First-principles data

formula & symmetry & method & remark & magnetic moment [μB/atom] \\
\hline
Sr2ScRuO6 & Fm-3m & HSE06 hybrid DFT & not the ground state & 0.30 \\